Within LDA, a (101) surface slab of IrAuSn₄ (about 11 Å thick ({111} on the underlying cubic axes), with Pb for the outermost Sn) is found to have a work function of 3.9 eV.
Pb on the Ag site in Mg₈LaAg₄ (I4/mmm) (25% Pb) was studied in HSE06, where its density of states within about 0.4 eV of the Fermi level equals 0.361 states/eV per atom.